{"formula": "tetragonal CsLiHgSe₂", "sg": "I-4m2, tetragonal", "xc": "r2SCAN+rVV10", "net moment [μB/atom]": 0.00}
{"formula": "tetragonal CaCoO₂", "sg": "P-42₁m, tetragonal", "xc": "r2SCAN+U", "net moment [μB/atom]": 0.00}
{"formula": "LiLuBr4", "sg": "P2/c", "xc": "r2SCAN+rVV10", "net moment [μB/atom]": 0.00}
{"formula": "Li12O5(O2)", "sg": "Pmmm", "xc": "DFT (r2SCAN)", "net moment [μB/atom]": 0.00}
{"formula": "tetragonal BaH₂", "sg": "P4₂/mnm, tetragonal", "xc": "DFT (r2SCAN)", "net moment [μB/atom]": 0.00}
{"formula": "PbMo2O7", "sg": "Cmc21", "xc": "DFT (r2SCAN)", "net moment [μB/atom]": 0.00}
{"formula": "BeAl2Se4", "sg": "R3m", "xc": "HSEsol", "net moment [μB/atom]": 0.00}
{"formula": "monoclinic Na₃CuF₄", "sg": "Cm, monoclinic", "xc": "r2SCAN+rVV10", "net moment [μB/atom]": 0.00}
{"formula": "tetragonal SrPd₂Sb₂", "sg": "P4/nmm, tetragonal", "xc": "r2SCAN+rVV10", "net moment [μB/atom]": 0.00}
{"formula": "cubic RhBe₅", "sg": "F-43m, cubic", "xc": "DFT (r2SCAN)", "net moment [μB/atom]": 0.00}
{"formula": "rhombohedral CsRb₂BiF₆", "sg": "R3, rhombohedral", "xc": "DFT (r2SCAN)", "net moment [μB/atom]": 0.00}
{"formula": "Co2IrAs3S3", "sg": "P21", "xc": "DFT (r2SCAN)", "net moment [μB/atom]": 0.00}
{"formula": "rhombohedral SmAlO₃", "xc": "DFT (PBE)", "remark": "4f moments left out", "net moment [μB/atom]": 0.00}
{"formula": "tetragonal TcMnAs", "sg": "P4/nmm, tetragonal", "xc": "DFT (r2SCAN)", "net moment [μB/atom]": 0.00}
{"formula": "cubic W", "sg": "Pm-3n, cubic", "xc": "DFT (r2SCAN)", "net moment [μB/atom]": 0.00}
{"formula": "Ruddlesden-Popper Sr₃Co₂O₇", "xc": "r2SCAN+U", "remark": "the magnetic order is undecided", "net moment [μB/atom]": 0.50}
{"formula": "orthorhombic EuCuScS₃", "sg": "Cmcm, orthorhombic", "xc": "r2SCAN+rVV10", "remark": "the magnetic order is undecided", "net moment [μB/atom]": 0.00}
{"formula": "rhombohedral K₃Au₄", "sg": "R-3m, rhombohedral", "xc": "DFT (r2SCAN)", "net moment [μB/atom]": 0.00}
{"formula": "Ca4IrO6", "sg": "R-3c", "xc": "DFT (r2SCAN)", "remark": "the magnetic order is undecided", "net moment [μB/atom]": 0.09}
{"formula": "orthorhombic LiNiSnO₄", "sg": "Imma, orthorhombic", "xc": "DFT (r2SCAN)", "net moment [μB/atom]": 0.14}
{"formula": "cubic Rb₂CuFeF₆", "sg": "Fm-3m, cubic", "xc": "DFT (r2SCAN)", "net moment [μB/atom]": 0.00}
{"formula": "rhombohedral Ta₂NiCSe", "sg": "R-3m, rhombohedral", "xc": "r2SCAN+rVV10", "net moment [μB/atom]": 0.00}
{"formula": "Ta5Te4S4", "sg": "F-43m", "xc": "DFT (PBE)", "net moment [μB/atom]": 0.23}
{"formula": "trigonal Mg₂CdBi₂", "sg": "P-3m1, trigonal", "xc": "DFT (r2SCAN)", "net moment [μB/atom]": 0.00}